bare Ta(110), surface Ta atom (bonded to 10 Ta, and to O of the adsorbate; 0.1 Å above the adsorbate-free surface's top heavy atom; one of 3 alike) beside reacted CO2 (split into CO (on Ta) and O (on Ta)), coverage 0.81 per nm²; RPBE ΔSCF on r2SCAN+rVV10 geometries (remark: other products may be lower); core-level Ta 4f7/2 binding energy (from the Fermi level, calibrated to one measured line): 22.19 eV; core-level Ta 4f7/2 binding-energy shift (relative to the substrate's own line): 0.62 eV
clean cubic TaN(100) in a distorted geometry, surface Ta atom (bonded to 5 N, and to S of the adsorbate; 0.6 Å below the adsorbate-free surface's top heavy atom) beside intact adsorbed BuSH, at a coverage of 0.65/nm²; RPBE ΔSCF on r2SCAN+rVV10 geometries (remark: its lab check passed, but had no case like this; the thin slab distorts; the surface is metastable, as it has a lower form; the slab is probably too thin, so it may be 0.4 eV off; its calibration, in a metal, may not carry over); core-level Ta 4f7/2 binding energy (from the Fermi level, calibrated to one measured line): 23.70 eV